Computed values

[HSE06 on r2SCAN geometries] amorphous oxide with a metal composition of In:Ga:Zn = 5:1:3, In atom (bonded to 5 O; 3.83 Å from the defect) at an O vacancy holding one H (charge +1; as H on metal; the missing O was bonded to 2 In and 2 Zn; nearest metals In at 1.9 Å, Zn at 2.0 Å, Zn at 2.4 Å, In at 2.6 Å and Ga at 3.5 Å) (remark: such values missed their lab check, which had only other elements; a learned potential made the glass): nuclear quadrupole interaction constant C_Q(¹¹⁵In) = 286 MHz